First-principles data

compound, space group, method, ΔEf [eV atom⁻¹], measured
half-Heusler HfOsTe, -, rev-vdW-DF2, -0.34, -
orthorhombic HgO, -, r2SCAN meta-GGA, -0.40, "formation enthalpy -90.83 kJ/mol (montroydite (red, orthorhombic), 298.15 K)"
Li5Mg2In2Al, R-3m, DFT (PBEsol), -0.20, -
lithium silver arsenide Li5AgAs2, I-42d, HSE06 hybrid DFT, -0.66, -